First-principles data

Within DFT-PBEsol, the (11-20) surface of Pb3CdTe4 (R-3m) (6.7 Å film) is found to have a calculated energy band gap of 0.31 eV. Within DFT-r2SCAN, a cadmium atom occupying a calcium lattice site ($\mathrm{Cd_{Ca}}$) in BaCaFe$_{2}$O$_{6}$ (P4/mmm, no. 123) (substituted fraction x = 1/4) is found to have a DOS within ~0.4 eV of E$_{F}$ of 0.171 states/eV per atom, a DOS spin polarization near E$_{F}$ of 18.32 %, a net spin magnetic moment per cell of 31.56 μ_B and a largest atomic spin magnetic moment of 3.277 μ_B. Within DFT-r2SCAN, a (100)-oriented surface of Sc$_{2}$ZrAl$_{5}$ (I4/mmm, no. 139) (6.1 Å slab) is found to have a calculated energy band gap of 0.00 eV. Within DFT-r2SCAN, a (11-20) film of Y3C (about 7 Å thick, with La for the outermost Y) is found to have a workfunction of 2.50 eV. A (11-20)-oriented surface of Eu$_{2}$H$_{3}$Br (P-3m1, no. 164) (7.9 Å slab) was studied in HSEsol, where its ionization potential equals 2.87 eV. The (100) surface of CaRh2Al2 (P4/nmm) (8.5 Å film) was studied in r2SCAN+rVV10, where its workfunction equals 4.04 eV. Within DFT-PBEsol, a chromium atom occupying a silicon lattice site ($\mathrm{Cr_{Si}}$) in Ag$_{2}$ZnSiO$_{4}$ (Pc, no. 7) (substituted fraction x = 1/4) (remark: doubtful: the moment doesn't fit the electron count, so bands are partly filled on this k-mesh) is found to have a net spin magnetic moment per cell of 1.451 μ_B and a largest atomic spin magnetic moment of 1.150 μ_B. ZrTi$_{5}$Pt$_{4}$Ni$_{2}$ (Pm, no. 6) was studied in BEEF-vdW (remark: doubtful: it includes the strain energy of another functional's geometry), where its ΔE$_{f}$ equals -0.69 eV atom⁻¹. A (001)-oriented surface of LaCrS$_{3}$ (Pnma, no. 62) (13.0 Å slab) was studied in r2SCAN+rVV10, where its electron affinity (EA) equals 4.15 eV. Within DFT-r2SCAN, a (001)-oriented surface of Au$_{8}$AgIn$_{2}$ (Immm, no. 71) (17.7 Å slab) is found to have a workfunction of 4.58 eV. Pb$_{6}$S$_{2}$Se$_{3}$Te (P-3m1, no. 164) was studied in LC-ωPBE, where its calculated maximum gap around the Fermi energy equals 4.398 eV and its calculated E$_{gap}$ (HOMO-LUMO) equals 4.398 eV. Within DFT-HSE06, an aluminum atom occupying a germanium lattice site ($\mathrm{Al_{Ge}}$) in Hf$_{3}$Ge (P1, no. 1) (substituted fraction x = 1/8) is found to have a DOS within ~0.4 eV of E$_{F}$ of 0.645 states/eV per atom. The (110) surface of NbIr8 (I4/mmm) (11.6 Å film) was studied in DFT-r2SCAN, where its mean nearest-neighbour distance equals 2.681 angstrom, its vertical distance between the film's topmost and bottommost nuclei equals 9.523 angstrom and its smallest interatomic separation equals 2.655 angstrom. MgLa$_{2}$Y (C2/m, no. 12) was studied in DFT-HSE06, where its calculated energy band gap equals 0.00 eV. Zn substituting for Si in Sc4SiAsS2 (P2/m) (1 in 4) was studied in DFT (LDA), where its DOS within ~0.4 eV of E$_{F}$ equals 0.366 states/eV per atom. A neutral vacant nitrogen site ($\mathrm{Va_{N}}$) in RbAg$_{3}$CdC$_{6}$N$_{6}$ (P312, no. 149) (34-atom simulation cell, with respect to the elemental phases) was studied in DFT-HSE06 (remark: doubtful: it includes the strain energy of another functional's geometry), where its formation enthalpy equals 5.80 eV. A platinum atom occupying a gold lattice site ($\mathrm{Pt_{Au}}$) in Cr3Si-type V$_{3}$Au (substituted fraction x = 1/8) was studied in TASK (remark: doubtful: the cells may be in different spin or electronic states, so their differences needn't come from the stated change), where its DOS within ~0.4 eV of E$_{F}$ equals 0.949 states/eV per atom and its net spin magnetic moment per cell equals 13.94 μ_B. An indium atom occupying a germanium lattice site ($\mathrm{In_{Ge}}$) (next to 1 Ge and 3 Si) in ordered Ge$_{1.5}$Si$_{3.5}$C (P3m1, no. 156) (substituted fraction x = 1/12) was studied in DFT-r2SCAN, where its energy of substitution equals 1.48 eV. Within PBEsol+D3(BJ), an ultrathin sheet of CdCl$_{2}$ (R-3m, no. 166) (number of layers: 5) is found to have an average electron effective mass of 0.62 mₑ. Within DFT-HSE06, a (010)-oriented surface of LiLa$_{2}$O$_{3}$H (Immm, no. 71) (5.6 Å slab) is found to have a vertical distance between the film's topmost and bottommost nuclei of 4.418 angstrom and a smallest interatomic separation of 1.779 angstrom. Within DFT-r2SCAN, a neutral vacant rubidium site ($\mathrm{Va_{Rb}}$) in RbAg$_{3}$Te$_{2}$ (P-3m1, no. 164) (supercell of 36 atoms) is found to have a mean outward NN displacement Δr around the defect of -0.036 angstrom and a maximum atomic displacement in the host lattice of 0.055 angstrom. Within r2SCAN-L, a fluorine atom occupying an oxygen lattice site ($\mathrm{F_{O}}$) (site 5 of 5) in clinohedrite (CaH$_{2}$ZnSiO$_{5}$) (substituted fraction x = 1/20) is found to have a calculated maximum gap around the Fermi energy of 3.404 eV and a calculated E$_{gap}$ (HOMO-LUMO) of 0.000 eV. Within DFT-r2SCAN, a lead atom occupying a copper lattice site ($\mathrm{Pb_{Cu}}$) (6-fold site) in BaCu$_{4}$P$_{2}$ (R-3m, no. 166) (substituted fraction x = 1/16) is found to have a lattice parameter along the a axis of 4.147 angstrom, a unit cell dimension c of 24.79 angstrom, a ⟨d$_{NN}$⟩ (dopant site, 6-fold coordination) of 2.792 angstrom and a lattice volume change on a per-atom basis of 5.867 %. Within SevenNet-0 (machine-learned potential), Ta$_{2}$Nb$_{3}$Ru (Cmmm, no. 65) is found to have a cell volume per atom of 17.6 Å^3/atom.